Computed values

With r²SCAN, we obtain for Mn2SiB2 (Cmmm) an imaginary part of the dielectric constant due to interband transitions at 3 eV of 12 and an imaginary part of the dielectric constant due to interband transitions at 5 eV of 9.7.